DFT results

Mg3In [P6_3/mmc, #194], lead at the indium position (Pb_In), 1 in every 12 substituted / HSE06 / density of states N(E) averaged over approximately E_F ± 0.4 eV: 0.385 states/eV per atom
Ca5Ir3O12 [P-62m], Cl substituting for O (4-fold site), 1 in 24 / LDA / density of states N(E) averaged over approximately E_F ± 0.4 eV: 0.536 states/eV per atom
Hf3RhCo2Al3 [P31m] / AM05 / density of states N(E) averaged over approximately E_F ± 0.4 eV: 0.675 states/eV per atom
Ca3Mg7Ag4 [C2/m, #12] / r2SCAN / density of states N(E) averaged over approximately E_F ± 0.4 eV: 0.498 states/eV per atom